First-principles data

At the r²SCAN+U level, Ba3NpPu2O9 (P-3m1) shows a total magnetic moment per atom of 0.0 μB/atom. At the r²SCAN level, NiPd5Cu2 (Pbam, no. 55) shows a total magnetic moment per atom of 0.2 μB/atom. At the r²SCAN+U+rVV10 level, Tl5MnCl8 (Cmmm, no. 65) shows a total magnetic moment per atom of 0.0 μB/atom. At the r²SCAN+rVV10 level, PaSeBr2 (P21/m, no. 11) shows a total magnetic moment per atom of 0.0 μB/atom. At the r²SCAN level, V6MoFe (Cmmm, no. 65) shows a total magnetic moment per atom of 0.0 μB/atom. At the r²SCAN level, MnRh5 (Cmmm, no. 65) shows a total magnetic moment per atom of 0.3 μB/atom. At the r²SCAN level, La5Ag (P4/mmm, no. 123) shows a total magnetic moment per atom of 0.0 μB/atom. According to r²SCAN+rVV10, C6H8CuN10O2 (P21/c, no. 14) has a total magnetic moment per atom of 0.0 μB/atom. According to r²SCAN, Y2Co5B2 (Cmcm) has a total magnetic moment per atom of 0.2 μB/atom. According to r²SCAN+U, Cr(OH)3 (R-3, no. 148) has a total magnetic moment per atom of 0.4 μB/atom. According to r²SCAN+U, Cu6MoO8 (Pm-3, no. 200) has a total magnetic moment per atom of 0.0 μB/atom. According to r²SCAN, NaPdUS3 (Cmcm, no. 63) has a total magnetic moment per atom of 0.0 μB/atom. At the r²SCAN level, LiTl2PdF6 (I4/mmm, no. 139) shows a total magnetic moment per atom of 0.0 μB/atom. At the r²SCAN+U+rVV10 level, MnSn2F6 (C2/c, no. 15) shows a total magnetic moment per atom of 0.6 μB/atom. According to r²SCAN, ScTaMn4 (R3m, no. 160) has a total magnetic moment per atom of 0.7 μB/atom. According to r²SCAN+U, Ba2Mn(BO3)2 (R-3m, no. 166) has a total magnetic moment per atom of 0.0 μB/atom.